Calculated properties

r2SCAN meta-GGA run on InGaZnO4 in the amorphous phase, Ga atom (bonded to 5 O; 3.34 Å from the defect) at an O vacancy holding one H (charge +1; as H on metal; the missing O was bonded to 3 In and 1 Zn; nearest metals In at 2.1 Å, In at 2.3 Å, In at 2.4 Å, Zn at 2.4 Å and Zn at 3.0 Å) (remark: such values missed their lab check; a learned potential made the glass) finished: ⁷¹Ga quadrupolar coupling constant C_Q = -21.8 MHz, EFG tensor asymmetry = 0.20